According to r2SCAN+rVV10, GeSbSe4 (C2/m, #12) has a ρ_calc of 4.99 g/cm³, an energy relative to the most stable decomposition products of 42 meV atom⁻¹, an atomization energy per atom of 3.17 eV atom⁻¹ and a D(E_F) of 0.04 per eV per atom.
According to DFT-r2SCAN, Zn3TeO6 (C2, #5) has a ρ_calc of 6.05 g/cm³ and an atomization energy per atom of 3.81 eV atom⁻¹.
According to DFT-r2SCAN, Ge3WN4 (P63) has a ρ_calc of 4.92 g/cm³, an energy relative to the most stable decomposition products of 331 meV atom⁻¹ and an atomization energy per atom of 4.78 eV atom⁻¹.
According to r2SCAN+rVV10, Rh3SbTe5 (P63/mmc, #194) has a ρ_calc of 7.35 g/cm³, an energy relative to the most stable decomposition products of 309 meV atom⁻¹, an atomization energy per atom of 3.84 eV atom⁻¹ and a D(E_F) of 0.32 per eV per atom.
According to DFT-r2SCAN, Sr2RhO5 (Pna21) has a ρ_calc of 5.55 g/cm³, an energy relative to the most stable decomposition products of 3 meV atom⁻¹ and an atomization energy per atom of 4.85 eV atom⁻¹.
According to DFT-r2SCAN, Ca2YFe6As6 (I4/mmm, #139) has a ρ_calc of 5.82 g/cm³, an energy relative to the most stable decomposition products of 64 meV atom⁻¹, an atomization energy per atom of 4.15 eV atom⁻¹ and a D(E_F) of 0.26 per eV per atom.
According to r2SCAN+U, CuNi2CrO6 (R3, #146) has a ρ_calc of 5.82 g/cm³, an energy relative to the most stable decomposition products of 108 meV atom⁻¹ and a D(E_F) of 0.46 per eV per atom.
According to DFT-r2SCAN, MgAl2GeO6 (R-3, #148) has a ρ_calc of 4.57 g/cm³, an energy relative to the most stable decomposition products of 56 meV atom⁻¹ and an atomization energy per atom of 5.76 eV atom⁻¹.